Within PBE, copper indium oxide (11-20) [R3m] (5.2 Å thick film) is found to have an electron affinity of 4.5 eV.

Within PBEsol, the (11-20) surface of Al2CS [R3m] (5.1 Å film) is found to have an electron affinity of 4.4 eV.

As2Ga3N (11-20) [P3m1] (5.6 Å thick film) was studied in PBE, where its electron affinity equals 4.3 eV.

Within PBE, Ga2NP (11-20) [R3m] (7.1 Å thick film) is found to have an electron affinity of 4.4 eV.

Within PBEsol, zinc-blende GeSn (110) (hydrogen-terminated film, 4.3 Å thick) is found to have an electron affinity of 3.4 eV.

C2GeSi2Sn (11-20) [P3m1] (3.5 Å thick film) was studied in LDA, where its electron affinity equals 4.3 eV.

The (010) surface of WPSb [Cmc21] (6.0 Å film) was studied in LDA, where its electron affinity equals 4.7 eV.

A two-dimensional structure of tetradymite-type Bi2Se2Te (N = 2 layers) was studied in LDA, where its electron affinity equals 5.0 eV.

A two-dimensional structure of 1T-SSeSn (N = 3 layers) was studied in r2SCAN+rVV10 (remark: doubtful), where its electron affinity equals 5.8 eV.

fluorite cadmium fluoride (111) [Fm-3m] (15.8 Å thick film) was studied in r2SCAN, where its electron affinity equals 4.7 eV. In experiments on CdF2 (fluorite, Fm-3m), the electron affinity is 4 eV (single crystal, photoemission yield).

Within HSEsol, the (100) surface of RbCuTe [P4/nmm] (9.4 Å film) is found to have an electron affinity of 2.1 eV.

The (001) surface of GeO2 [Pa-3] (9.5 Å film) was studied in HSE06@PBE, where its electron affinity equals 5.2 eV.